Computed values

transition-state theory on rev-vdW-DF2//r2SCAN+rVV10 run on pristine W(110), reaction Mo(CO)6 → Mo(CO)5* + CO* at a full inhibitor layer of hexanethiol (bound by HexSH → C6H13S* + ½ H2; 6.1 per nm²), less one molecule per cell,, 1.48 nm² cell, gas at 10 Pa (remark: not checked against measurements; a lower path may exist; from a constrained structure, not a true saddle; the reference layer relaxed to a lower form; the top may be a constrained point on the way into the layer; with estimated vibrations) finished: Arrhenius activation energy E_a with the adsorbed state as initial state, T = 250 °C = 3.36 eV, log10 of the forward rate constant from the adsorbed state (s⁻¹) at 250 °C = -22.0, log10 of the reverse rate constant in s⁻¹ at 250 °C = -23.1, log10 of the reaction probability per surface collision at 250 °C = -35.5